First-principles data

DFT (r2SCAN) gives monoclinic MgGaAlGe (Pm, #6) a PDOS(E_F) of gallium 4s orbitals per eV per atom of Ga of 0.075, a PDOS(E_F) of gallium 4p orbitals per eV per atom of Ga of 0.27, a PDOS(E_F) of aluminum 3p orbitals per eV per atom of Al of 0.17, a PDOS(E_F) of germanium 4s orbitals per eV per atom of Ge of 0.047 and a PDOS(E_F) of germanium 4p orbitals per eV per atom of Ge of 0.28.

hybrid DFT (HSE06) predicts that triclinic Sb2S6O21 (P-1, #2) has a theoretical electronic band gap of 6.0 eV.